First-principles data

Task: estimate the r2SCAN+rVV10 result for one O2 molecule on free-standing graphene with an N_4V_2 defect (a divacancy whose 4 rim atoms are N) (physically adsorbed) (remark: the molecule can also react with the sheet).
Answer: r(O-O) of the molecule 1.223 Å, largest shift in position of a sheet atom 0.02 Å and total magnetic moment 2 μB